First-principles data

| Compound | Symmetry | Theory | Result |
|---|---|---|---|
| Ba₂MnBr₆ | P2₁/c, No. 14 | r2SCAN+U+rVV10 | average Bader volume of Ba 26.8 Å3; average Bader volume of Mn 12.2 Å3; average Bader volume of Br 37.1 Å3 |
| Hf₂Zr₂C₃ | C2/m, No. 12 | r²SCAN | n(Hf 5d) per atom summed over filled states 2.8; n(Zr 4d) per atom summed over filled states 2.8; n(C 2p) per atom summed over filled states 3.3; C 2p-band center vs. EF (occupied states) -3.11 eV |
| UNi₅ | F-43m, No. 216 | r²SCAN | mean atoms-in-molecules (AIM) charge on U 1.37 e; mean atoms-in-molecules (AIM) charge on Ni -0.27 e |
| Rb₂Tl₃PuO₆ | C2/m, No. 12 | r2SCAN+U | n(Pu 6d) per atom summed over filled states 1.7; occupied Pu 6d band center relative to the valence band maximum -3.98 eV; n(Pu 5f) per atom summed over filled states 4.7; occupied Pu 5f band center relative to the valence band maximum -2.13 eV; n(O 2p) per atom summed over filled states 4.7; occupied O 2p band center relative to the valence band maximum -2.31 eV |